CdCu₂SiSe₄ (space group #31), shear strain of +2.25% between the [100] and [001] directions
functional: TASK
computed band-gap energy: 1.40 eV

Mo4ZnGeC2 (space group P-6m2)
functional: PBEsol
c33: 310.5 GPa
c44: 133.1 GPa
ν (Hill average): 0.281
polycrystalline longitudinal sound velocity: 6.410 km s⁻¹
S-wave velocity of the polycrystalline material: 3.539 km s⁻¹
elastic Debye temperature θ_D: 499.5 K

InAu₃Sb₂ (space group #139)
functional: SevenNet-l3i5 (machine-learned potential)
remark: without LO-TO splitting
top zone-centre optical mode: 118 cm-1

BaTiPb2O6 (space group P4mm)
functional: PBEsol
remark: without LO-TO splitting
top zone-centre optical mode: 778 cm-1